Calculated properties

crystal, symmetry, case, functional, result
(101)-oriented Sc4AgZn surface, "P4/mmm, tetragonal", 9.4 Å thick, WC, density of states within about 0.2 eV of the Fermi level 1.584 states/eV per atom
Zr5Te6, "P-3m1, trigonal", -, r²SCAN-L, density of states within about 0.4 eV of the Fermi level 0.609 states/eV per atom
VRu2Zn, "Fm-3m, cubic", "neutral Ru vacancy, cell size N_atoms = 32", r²SCAN+D3(BJ)-ATM, density of states within about 0.4 eV of the Fermi level 0.759 states/eV per atom
scheelite-type ZrSiO4, -, "Si-site Ga, 1 of 10 replaced", DFT-PBEsol, substitution energy 4.82 eV